DFT results

## reaction [Au(C2H3N3)(H2O)]⁺(aq) ⇌ [Au(C2H3N3)(OH)](aq) + H⁺(aq), ligand, in any protonation state: 1,2,4-triazole
r²SCAN-D4/SMD//B3LYP-D4 with no outer waters and a literature proton hydration energy results
remark: the same calculation in ωB97M-V/SMD missed its lab check; the method's mean absolute error on like measurements is 4.0 log units
acidity constant pK_a at 25 °C: 2.8